Computed values

formula	symmetry	case	functional	remark	result
ordered Mg0.4Cd0.4Hg0.2Te	Cm	biaxially strained by +2% in the (001) plane	r2SCAN meta-GGA	-	V/N 35.2 Å3/atom
CaHfN2	R-3m	ordered P2/m structure	r2SCANh	doubtful: it includes the strain energy of another functional's geometry	E − E(R-3m ordering) 0.005 meV per atom
Pd3Ni13	P-6m2	at 5 GPa	DFT (PBEsol)	-	V/N 11.0 Å3/atom
TiV2CrN4	Cmmm	-	PET-OMat-S (machine-learned potential)	without LO-TO splitting	highest phonon wavenumber at q = 0 (without LO–TO splitting) 606 cm^-1
YAu4Hg2	I4/mmm	-	MS2	-	V/N 19.9 Å3/atom
Ca2NbIrO6	Fm-3m	-	r2SCAN meta-GGA	doubtful	electron band mass 0.37 mₑ
ZnGeAs2	P-4m2	-	vdW-DF	-	density of states within about 0.2 eV of the Fermi energy 0.091 states/eV per atom; GH 30.02 GPa; VRH-averaged elastic modulus E 74.88 GPa; elastic stiffness c11 90.84 GPa; elastic stiffness c12 21.74 GPa; elastic stiffness c13 35.10 GPa
V2NbGa2	P4/mbm	-2.4% uniaxial strain parallel to [110]	DFT (PBEsol)	-	V/N 14.5 Å3/atom
C4H9NO4Se	Pc	biaxially strained by +0.8% in the (001) plane	DD-r2SCANH	-	calculated direct gap Eg,dir 7.367 eV
C5H13Cl3N2Cd	P21	-	HLE17	doubtful	mh* (harmonic average over directions) 5.736 mₑ
CsLaSn2O6	P4/mmm	uniaxial ε_[001] = -1.5%, ε⊥ = 0	r2SCAN meta-GGA	-	electron band mass 0.22 mₑ
Nb2TiMo	P4/mmm	-	PET-OMat-S (machine-learned potential)	-	V/N 17.3 Å3/atom
Cr7Ge	Pm-3	biaxially strained by +2% in the (111) plane	PET-OMat-S (machine-learned potential)	-	V/N 12.1 Å3/atom
BaSr2O3	Immm	ordered Imm2 structure	MACE-MPA-0 (machine-learned potential)	-	V/N 19.0 Å3/atom
Cs2WO3	P-62c	-	DFT (PBEsol)	-	Debye temperature (elastic) 129.8 K
TiNiSi3	Cmmm	-	DFT (PBEsol)	-	formation energy from the elements -0.50 eV/atom
Cs2NbI6	Fm-3m	biaxially strained by +2.4% in the (110) plane	SCAN+rVV10	doubtful: a missing or small moment may come from starting with too little spin, or none	density of states within about 0.2 eV of the Fermi energy 1.201 states/eV per atom
TaNiTe5	Cmcm	-	r2SCAN meta-GGA	doubtful	density of states within about 0.4 eV of the Fermi energy 0.302 states/eV per atom
Ge3SeTe2	I4/mmm	-	revTPSS	-	50th-percentile optical transition energy 1.242 eV
C10H8Cl2CuI2N2	P-1	+1.5% uniaxial strain along [100]	r2SCAN+D3(BJ)	-	mh* (harmonic average over directions) 1.987 mₑ; max. atomic spin moment ms 0.594 μB; elastic strain energy 0.137 meV per atom; longitudinal stress in uniaxial tension (+) or compression (−) 0.197 GPa
InSbP2O8	C2/m	-	WC	-	electron band mass 0.65 mₑ
Pb4N2HBr	R-3m	-	LAK	doubtful: it includes the strain energy of another functional's geometry	formation energy from the elements 0.19 eV/atom
MnAlCl6	C2/m	-	PBEsol+DMFT	-	largest long-lived d-shell local moment in the paramagnetic state 4.051 μB; largest equal-time local magnetic moment of any d shell 4.139 μB
NbMoSi2C4	P3m1	ordered, space group P3m1, 10% unlike pairs	r2SCAN meta-GGA	doubtful: the average over energy may be far from the value at the Fermi level itself, and can even change the other way	density of states within about 0.4 eV of the Fermi energy 0.375 states/eV per atom
ordered ScHf2.5Zr0.5N4	I4/mmm	-	DFT-LDA	-	density of states within about 0.4 eV of the Fermi energy 0.287 states/eV per atom
CaMnSb2	P4/nmm	-	HSEsol	-	net magnetization 0.00 μ_B/atom
B2NP	P3m1	-	rev-vdW-DF2	-	density of states within about 0.4 eV of the Fermi energy 0.269 states/eV per atom
Rb2GeBr2I2	I4/mmm	-	r2SCAN meta-GGA	-	V/N 39.6 Å3/atom
Al2SeSCl2	Pm	uniaxial ε_[010] = +2.4%, ε⊥ = 0	MN12-SX	-	electron band mass 0.40 mₑ
PdNi4Cu4In3	P3m1	at 3 GPa	AM05	-	calculated energy band gap 0.00 eV
NaHg2GaS4	I-42m	biaxially strained by +2.25% in the (001) plane	SOGGA	-	V/N 23.8 Å3/atom
ZrNbV2N4	P4/mmm	-	DFT (PBEsol)	-	formation energy from the elements -1.30 eV/atom